DFT results

Compound  Symmetry  Functional  Remark  Formation energy [eV per atom]
Ge4CuSSe4  R3m  rVV10  doubtful: it includes the strain energy of another functional's geometry  -0.21
SrMgAg2In2  P-3m1  PBEsol  -  -0.30